DFT results

α-cristobalite SiO₂(101) surface with 4.9 NH₂/nm², band of the Si-N stretch of NH2 bonded to Hf and Si (mixed with the motion of the slab's own bonds; 2 modes per cell) at the reacting site after the step N-H* + HfCl4 → N-HfCl3* + HCl, cell covering 1.6 square nanometres by r2SCAN+rVV10 (remark: not checked against measurements; one of several forms of this termination; the product may have lower forms) -> infrared band strength per cell for out-of-plane polarisation 70 km/mol
(OH + H)/Si(100)-(2×1) with one pair on every dimer and all pairs oriented alike along the row, band of the antisymmetric C-H stretch of CH3 bonded to C (6 modes per cell) at the reacting site after the step O-H* + Hf(NEtMe)4 → O-Hf(NEtMe)3* + HNEtMe, cell covering 1.2 square nanometres by r2SCAN+rVV10 (remark: not checked against measurements; this method's intensities are noisy on Si and Ge, and weak ones by twofold or more; the product may have lower forms) -> infrared band strength per cell for out-of-plane polarisation 75 km/mol